Simulation summary

At the Boltzmann equation in r2SCAN+U level, SrMoO4 (strontium molybdate(VI)) (P21/c) shows a proportion of κ_lat carried by intermode tunnelling at 300 K calculated with r2SCAN+U of 55 %, a ratio of maximum to minimum directional lattice thermal conductivity at 300 K from the Boltzmann transport equation with r2SCAN+U of 1.46, a lowest directional κ_L at 300 K (r2SCAN+U, phonon BTE) of 0.71 W/m·K, an average frequency-normalised phonon broadening at 300 K at the r2SCAN+U level of 6.3 % and an average lattice thermal conductivity at 300 K from the Boltzmann transport equation with r2SCAN+U of 0.87 W/m·K. Experimentally, SrMoO4 (scheelite, I41/a) has a thermal conductivity of 0.04 W/(cm K) (single crystal, along a). According to Boltzmann equation in r2SCAN+U, Ni4VO4(PO4)F2 (Cc) has a proportion of κ_lat carried by intermode tunnelling at 300 K calculated with r2SCAN+U of 11 % and an average frequency-normalised phonon broadening at 300 K at the r2SCAN+U level of 1.9 %.